BeIn₂GeSb₄ (No. 82); r²SCAN; ΔH_f: -0.1 eV per atom
MnV4O5 (Cmc21); r²SCAN+U; ΔH_f: -2.1 eV per atom
TlCd₅O(OH)₆F₅ (No. 6); r²SCAN+rVV10; ΔH_f: -1.6 eV per atom
Ni₂Mo₃O₈ (No. 186); r²SCAN; ΔH_f: -1.8 eV per atom
CoPO4 (Pnma); r²SCAN+U; ΔH_f: -1.9 eV per atom
SrCoPd (No. 11); r²SCAN; ΔH_f: -0.4 eV per atom
ScSi₃N₅ (No. 11); r²SCAN; ΔH_f: -1.4 eV per atom
NdMnSbO (No. 129); r²SCAN; ΔH_f: -1.9 eV per atom
Ra2Ba4Au3Sb3 (P-3m1); r²SCAN+rVV10; ΔH_f: -1.1 eV per atom
Te2SO3 (P1); r²SCAN+rVV10; ΔH_f: -0.8 eV per atom
LaZn₃Bi₂Sb (No. 160); r²SCAN+D4; ΔH_f: -0.3 eV per atom
MnCo₈Ir₃B₄ (No. 6); r²SCAN; ΔH_f: -0.2 eV per atom
MgSb₂S₄ (No. 12); r²SCAN+rVV10; ΔH_f: -0.7 eV per atom
Li₄MnO₃ (No. 194); r²SCAN+U; ΔH_f: -2.0 eV per atom
TiO₂ (titanium dioxide) (No. 137); r²SCAN; ΔH_f: -3.2 eV per atom [experiment: TiO2 (rutile, P42/mnm): formation enthalpy = -912 kJ/mol (298 K)]
Cu2SnPS4F (P21/c); r²SCAN+rVV10; ΔH_f: -0.7 eV per atom
Cu₂TcO₃ (No. 12); r²SCAN+U; ΔH_f: -1.1 eV per atom
Li₃CaCuS₃ (No. 160); r²SCAN; ΔH_f: -1.5 eV per atom
Cu₂(O₂)(SeO₄) (No. 13); r²SCAN+rVV10; ΔH_f: -0.6 eV per atom
Li2Sc3Cr3O6(CO3)4 (P-1); HSE06; ΔH_f: -2.3 eV per atom
TiMnAuP (P4/nmm); r²SCAN+rVV10; ΔH_f: -0.8 eV per atom
NbP₂Se₇ (No. 55); r²SCAN+rVV10; ΔH_f: -0.4 eV per atom
LaV₂Cu₂ (No. 164); r²SCAN; ΔH_f: -0.1 eV per atom
PdSi6 (C2/m); r²SCAN; ΔH_f: -0.1 eV per atom